Simulation summary

Hf2GeAs3 (P-4m2, tetragonal), neutral point defect V_As (5-fold site), 24-atom supercell, elemental reference states | HSE06 hybrid DFT (remark: doubtful: it includes the strain energy of another functional's geometry) | formation energy: 2.31 eV
InGa6P2As5 (Imm2), neutral As vacancy (site 1 of 5), 28-atom cell, from the pure elements | r2SCAN meta-GGA | formation energy: 2.83 eV
Sc6RuCo (I4/mmm, tetragonal), neutral point defect V_Sc (4-fold site), 32-atom supercell, elemental reference states | vdW-DF2 (remark: doubtful: it includes the strain energy of another functional's geometry) | formation energy: 1.61 eV
HfZrZn2 (P4/mmm), neutral Zn-on-Hf antisite, 32-atom cell, from the pure elements | HSE06 hybrid DFT (remark: doubtful: it includes the strain energy of another functional's geometry) | formation energy: 0.56 eV
Pb5Se3Te2 (Immm), neutral Pb vacancy (site 1 of 3), 30-atom cell, from the pure elements | MACE-MPA-0 (machine-learned potential) | formation energy: 1.48 eV
Mg2ScZn (F-43m, cubic), neutral point defect V_Mg (next to 4 Mg and 4 Sc), 32-atom supercell, elemental reference states | r2SCAN meta-GGA | formation energy: -0.10 eV
Hf2Ge (P-62m, hexagonal), neutral point defect V_Hf (11-fold site), in the germanium-rich limit, using a cell of 27 atoms | HSE06 hybrid DFT (remark: doubtful: it includes the strain energy of another functional's geometry) | formation energy: 2.92 eV
monoclinic Rb2KYF6, neutral point defect V_F (site 2 of 3), 40-atom supercell, elemental reference states | vdW-DF2 (remark: doubtful: it includes the strain energy of another functional's geometry) | formation energy: 7.00 eV
Si7Ge2Sn5 (Cm, monoclinic), neutral point defect V_Si (site 1 of 7), 42-atom supercell, elemental reference states | DFT-LDA (remark: doubtful: it includes the strain energy of another functional's geometry) | formation energy: 1.44 eV
SrTcO3 (Imma, orthorhombic), neutral point defect V_O (6-fold site), 30-atom supercell, elemental reference states | r2SCAN meta-GGA | formation energy: 4.44 eV
Y2Zn2In (P4/mbm, tetragonal), neutral point defect Zn_In, 30-atom supercell, elemental reference states | r2SCAN meta-GGA | formation energy: 0.89 eV
In3GaAl2P6 (Pm, monoclinic), neutral point defect Ga_Al (site 1 of 2), 24-atom supercell, elemental reference states | PET-OMAD-S (machine-learned potential) | formation energy: 0.36 eV
Nb3Ni5Sb5 (C2, monoclinic), neutral point defect Ni_Sb (site 2 of 3), 26-atom supercell, elemental reference states | DFT-LDA (remark: doubtful: it includes the strain energy of another functional's geometry) | formation energy: 3.99 eV
Zn2GeSiN4 (Pm, monoclinic), neutral point defect Si_Ge, 32-atom supercell, elemental reference states | r2SCAN meta-GGA | formation energy: -2.32 eV
Au2In2SnBi (R3m), neutral Sn-on-Bi antisite, 24-atom cell, from the pure elements | DFT (PBEsol) | formation energy: -0.29 eV
PbBi3Fe3TiO12 (P1, triclinic), neutral point defect V_O (site 12 of 12), 40-atom supercell, elemental reference states | r2SCAN meta-GGA (remark: not the ground state) | formation energy: 4.26 eV
Ga5Al2As7 (Imm2, orthorhombic), neutral point defect As_Ga (site 3 of 3), 28-atom supercell, elemental reference states | r2SCAN+rVV10 | formation energy: 2.33 eV
Ca3Bi2Sb (P-31m, trigonal), neutral point defect Ca_Sb, 36-atom supercell, elemental reference states | HSE06 hybrid DFT (remark: doubtful: it includes the strain energy of another functional's geometry) | formation energy: 0.53 eV
Fe9O10 (P-1, triclinic), neutral point defect Fe_i, in the iron-rich limit, using a cell of 38 atoms | HSE06 hybrid DFT (remark: not the ground state; doubtful: it includes the strain energy of another functional's geometry) | formation energy: 0.11 eV
Ba2NiP (R3m), neutral Ni-on-P antisite, 28-atom cell, from the pure elements | r2SCAN+rVV10 | formation energy: 3.15 eV
HfZrS4 (C2/c, monoclinic), neutral point defect V_Zr, 36-atom supercell, elemental reference states | PET-OMat-S+D3(BJ) (machine-learned potential) | formation energy: 8.16 eV
RuIrPd (P3m1, trigonal), neutral point defect V_Ir (site 1 of 2), 54-atom supercell, elemental reference states | optPBE-vdW (remark: doubtful: it includes the strain energy of another functional's geometry) | formation energy: 1.73 eV
MgC5P2H16O9Cl2 (P-1), neutral O vacancy (site 1 of 9), 70-atom cell, from the pure elements | MACE-MPA-0+D3(BJ) (machine-learned potential) | formation energy: 3.87 eV
SrPb3Ti4O12 (Amm2, orthorhombic), neutral point defect O_i, 40-atom supercell, elemental reference states | OFR2 (remark: doubtful: it includes the strain energy of another functional's geometry) | formation energy: 1.19 eV
Zr4SiC2 (P21/m), neutral C interstitial, 28-atom cell, from the pure elements | HSE06 hybrid DFT (remark: doubtful: it includes the strain energy of another functional's geometry) | formation energy: 0.47 eV
Ba3In2O4S2 (I4/mmm, tetragonal), neutral point defect V_O, 33-atom supercell, elemental reference states | SevenNet-l3i5 (machine-learned potential) | formation energy: 2.92 eV
Mg13Co (C2/m, monoclinic), neutral point defect V_Mg (site 2 of 5), in the magnesium-rich limit, using a cell of 28 atoms | DFT-LDA (remark: doubtful: it includes the strain energy of another functional's geometry) | formation energy: 1.03 eV
zinc polonide (F-43m, cubic), neutral point defect F_i, in the zinc-rich limit, using a cell of 32 atoms | DFT (PBEsol) | formation energy: -2.03 eV
Ti4VPd3 (P4/mmm), neutral Pd vacancy (site 2 of 2), 32-atom cell, from the pure elements | r2SCAN meta-GGA (remark: doubtful: it includes the strain energy of another functional's geometry) | formation energy: 2.39 eV
In3PAs2 (Cm, monoclinic), neutral point defect V_In (site 5 of 6), 36-atom supercell, elemental reference states | r2SCAN meta-GGA (remark: doubtful) | formation energy: 4.00 eV
InBi2Te4 (R-3m, rhombohedral), neutral point defect Te_In, 28-atom supercell, elemental reference states | MS-B86bl (remark: doubtful: it includes the strain energy of another functional's geometry) | formation energy: 1.20 eV
Ho3CuSiS7 (P63, hexagonal), neutral point defect V_S (site 1 of 3), 24-atom supercell, elemental reference states | MACE-MPA-0 (machine-learned potential) | formation energy: 2.82 eV